Simulation summary

[PBE+D3(BJ)] hexagonal Mo3S8Sn (P-6m2) (remark: without LO-TO splitting): highest-frequency Γ mode without LO–TO splitting = 451 cm-1
[SevenNet-0 (machine-learned potential)] tetragonal BaO4RuSr (I4mm) (remark: without LO-TO splitting): highest-frequency Γ mode without LO–TO splitting = 490 cm-1
[r2SCAN] tetragonal AsLaRh (I4_1md), -1.5% uniaxial strain along [110]: average transverse strain = 0.499 %
[PET-OMat-S (machine-learned potential)] tetragonal Al2RhRu (P4/mmm): formation enthalpy = -0.89 eV atom⁻¹
[PET-OMat-S (machine-learned potential)] trigonal CHfN2Ti2 (P3m1): bulk modulus B0 = 252 GPa
[r2SCAN] monoclinic InSbSeTe2 (Cm): average electron effective mass = 0.22 m0
[r2SCAN] rhombohedral GaInO3 (R32): C33 = 282.7 GPa, C44 = 73.30 GPa, Poisson's ratio (Voigt–Reuss–Hill average) = 0.323, polycrystalline longitudinal elastic wave velocity vl = 6.692 km s⁻¹, polycrystalline shear wave velocity = 3.423 km s⁻¹, θD from elastic constants = 511.1 K
[optB88-vdW] rhombohedral Pb3SnTe4 (R3m): reciprocal of the direction-averaged inverse hole effective mass = 0.130 m0